intermetallic Pt2Al in Pmma (r2SCAN-relaxed structure, b < c < a) was studied in PBEsol + Boltzmann transport with a constant mean free path (remark: the same calculation in r2SCAN missed its lab check; the mean Hall coefficient's sign depends on the scattering that is assumed), where its ordinary weak-field Hall coefficient at 295 K (negative if electron-like) (field along a) equals -1.76 ×10⁻¹⁰ m³/C, its ordinary weak-field Hall coefficient at 295 K (negative if electron-like) (field along b) equals -2.83 ×10⁻¹⁰ m³/C, its ordinary weak-field Hall coefficient at 295 K (negative if electron-like) (field along c) equals 15.2 ×10⁻¹⁰ m³/C and its ordinary weak-field Hall coefficient at 295 K (negative if electron-like) (averaged over directions) equals 3.53 ×10⁻¹⁰ m³/C.
PtTe (platinum telluride) in R-3m (relaxed using the r2SCAN functional) was studied in HSE06 + Boltzmann transport with a constant mean free path (remark: the same calculation in r2SCAN missed its lab check; without dispersion, so weakly bound layers or chains may lie too far apart), where its ordinary weak-field Hall coefficient at 295 K (negative if electron-like) (field along a) equals 1.54 ×10⁻¹⁰ m³/C, its ordinary weak-field Hall coefficient at 295 K (negative if electron-like) (field along c) equals 2.10 ×10⁻¹⁰ m³/C and its ordinary weak-field Hall coefficient at 295 K (negative if electron-like) (averaged over directions) equals 1.72 ×10⁻¹⁰ m³/C.
Within r2SCAN + Boltzmann transport with a constant mean free path, intermetallic LaPdTl in P-62m (relaxed using the r2SCAN functional) (remark: this method missed its lab check; so anisotropic that a polycrystal's value can lie far from the mean) is found to have an ordinary weak-field Hall coefficient at 295 K (negative if electron-like) (field along a) of 1.25 ×10⁻¹⁰ m³/C, an ordinary weak-field Hall coefficient at 295 K (negative if electron-like) (field along c) of 12.2 ×10⁻¹⁰ m³/C and an ordinary weak-field Hall coefficient at 295 K (negative if electron-like) (averaged over directions) of 4.90 ×10⁻¹⁰ m³/C.
CsCu4S3 (cesium copper sulfide) in P4/mmm (relaxed using the r2SCAN functional) was studied in LAK + Boltzmann transport with a constant relaxation time (remark: the same calculation in r2SCAN missed its lab check on Hall coefficients for a constant mean free path; so anisotropic that a polycrystal's value can lie far from the mean), where its ordinary weak-field Hall coefficient at 295 K (negative if electron-like) (field along a) equals 5.35 ×10⁻¹⁰ m³/C, its ordinary weak-field Hall coefficient at 295 K (negative if electron-like) (field along c) equals 6.51 ×10⁻¹⁰ m³/C and its ordinary weak-field Hall coefficient at 295 K (negative if electron-like) (averaged over directions) equals 5.74 ×10⁻¹⁰ m³/C.